Calculated properties

crystal & space group & theory & mean electron effective mass [m_e] \\
\hline
Mg2GaAlIn2O8 & Pm & DFT-PBE & 0.27 \\